Crystal & Case & Theory & Remark & Mo 3d5/2 BE (vs. E_F, one-point calibration to experiment) [eV] & ΔBE(Mo 3d5/2) vs. the substrate peak [eV] & Mo 3d5/2 XPS shift due to initial-state effects, measured from the substrate's own peak [eV] & Mo 3d5/2 core-level shift from the substrate line (final-state part only) [eV] \\
\hline
Mo(110), with half a layer of O in threefold hollows (2×1) & surface Mo atom (bonded to O and 10 Mo, and to O of the adsorbate; 1.1 Å below the adsorbate-free surface's top heavy atom) beside intact adsorbed EtCOOH, coverage 0.89 per nm² & r2SCAN ΔSCF on r2SCAN+rVV10 geometries & its lab check passed, but had no case like this & 228.19 & 0.30 & 0.43 & -0.13 \\